Calculated properties

The complex formed by a vacant O site and a Mg-on-Al substitution in corundum (Al2O3) (charge 0, spin 1/2, about C1 symmetry, nucleus: Al with 5 O at 1.80 to 1.96 Å, 2.91 Å from the atom with the most spin) was studied in HSE06 (remark: the isotropic part lacks core polarization), where its a_iso(²⁷Al) equals 54.3 MHz and its axial hyperfine coupling constant b of ²⁷Al with A∥ = a + 2b equals 8.13 MHz.